Simulation summary

TMS-functionalized α-cristobalite SiO<sub>2</sub>(101) with 2.4 O-TMS and 2.4 OH per nm², C atom (in C5H10O2; bonded to 3 H and C; one of 3 alike) of reacted tBuCOOH (turned into C6H13O2 (with CH3 from the slab, on Si)), coverage 0.61 × 10¹⁴ cm⁻² / PBEsol ΔSCF on r²SCAN+rVV10 geometries (remark: not checked against measurements; one of several forms of this termination; other products may be lower) / core-level C 1s binding-energy shift (relative to C bonded to 3 H and C in gaseous tBuCOOH, a mean over 3 such atoms): -0.79 eV